First-principles data

| Crystal | Symmetry | Theory | Result | experimental value |
|---|---|---|---|---|
| Tl3SbS3 | Cm | HSE06 | calculated bandgap energy 0.00 eV | Tl3SbS3 (R3m): band gap = 1.48 eV (direct) |
| ordered Ta0.5Nb0.5W | Immm | r2SCAN | lattice constant a 3.224 Å; unit-cell edge length b 4.579 Å; cell length c 9.081 Å; density ρ 15.89 g/cm^3; mean distance to the closest neighbouring atom 2.780 Å; average nearest-neighbor distance around Nb (CN = 8) 2.787 Å | - |
| PdAuCuSn2 | P3m1 | PET-MAD-S 1.6 (machine-learned potential) | min. optical phonon freq. at Γ (imag. as negative) 32.32 cm-1 | - |
| Al6P2AsSb3 | P3m1 | r2SCAN | formation energy from the elements -0.41 eV/atom | - |